{"compound": "CrMoB", "space_group": "P4/nbm", "method": "r²SCAN", "calculated band gap Eg [eV]": 0.00}
{"compound": "monoclinic Ba2MnB2O6(010) surface", "space_group": "C2/m, No. 12", "system": "8.0 Å thick film", "method": "r²SCAN+rVV10", "remark": "not the ground state", "EA [eV]": 1.96}
{"compound": "K2Li2SSe", "space_group": "P4mm", "method": "HISS", "calculated max. energy gap near EF [eV]": 4.267, "calculated energy separation between the highest filled and lowest empty states [eV]": 4.267}
{"compound": "tetragonal V4Fe5Al", "space_group": "P4/mmm, No. 123", "method": "r²SCAN", "remark": "doubtful", "magnetic moment per atom [Bohr magnetons per atom]": 0.26}
{"compound": "cubic HfPtNiIn(110) surface", "space_group": "F-43m, No. 216", "system": "4.5 Å thick film", "method": "PBEsol+DMFT", "largest lasting magnetic moment of any d shell in the paramagnetic regime [μB]": 0.049, "instantaneous d-shell moment (maximum over sites) [μB]": 1.005, "quasiparticle mass enhancement": 1.075}
{"compound": "MnNi3Ga", "system": "(110)-oriented film, around 8 Å in thickness, indices relative to the ordered structure's axes", "method": "HISS", "near-Fermi-level density of states (DOS, window half-width ≈ 0.2 eV) [states/eV per atom]": 0.244, "spin polarisation near the Fermi level [%]": 5.39, "maximum spin magnetic moment on a single atom [μB]": 4.229}
{"compound": "cubic MgZr3N", "space_group": "Pm-3m, No. 221", "method": "r²SCAN", "length of lattice vector a [Å]": 4.519}
{"compound": "tetragonal La2Nb2O5S2", "space_group": "I4/mmm, No. 139", "method": "PBEsol", "E_form [eV atom⁻¹]": -2.70}